{"formula": "Mn₂NiO₈", "sg": "P-3, no. 147", "case": "freestanding sheet, 2 layers", "xc": "r²SCAN", "largest atomic spin magnetic moment [μ_B]": 1.495}
{"formula": "(100) Ag₂AlBO₄ surface", "sg": "I-4, no. 82", "case": "7.2 Å film", "xc": "r²SCAN", "ionisation energy [eV]": 5.64}
{"formula": "Tl₄SSe", "sg": "C2/m, no. 12", "xc": "PET-OMat-S (machine-learned potential)", "Voigt–Reuss–Hill shear modulus [GPa]": 5.06, "polycrystalline Young's modulus (Hill) [GPa]": 13.00, "Voigt-Reuss-Hill Poisson ratio ν_VRH": 0.285, "isotropic aggregate V_P [km s⁻¹]": 1.508, "shear sound speed (polycrystalline) [km s⁻¹]": 0.827, "Debye temperature Θ_D from the average sound velocity [K]": 84.11}
{"formula": "Zr₆FeSn₂", "sg": "P-62m, no. 189", "case": "neutral interstitial Zr, 27-atom cell", "xc": "r²SCAN", "maximum atomic displacement in the host lattice [Å]": 0.622}